First-principles data

[GeF4(OH)(H2O)]− in water, octahedral, S = 0 by ωB97M-V/SMD//B3LYP-D4 with no outer waters -> lowest Wiberg bond order from Ge to F 0.51, highest Wiberg bond order from Ge to F 0.54, Wiberg bond order from Ge to hydroxide 0.67, Wiberg bond order from Ge to water 0.31
[GeF5(H2O)]− in water, octahedral, S = 0 by ωB97M-V/SMD//B3LYP-D4 with no outer waters -> lowest Wiberg bond order from Ge to F 0.53, highest Wiberg bond order from Ge to F 0.55, Wiberg bond order from Ge to water 0.34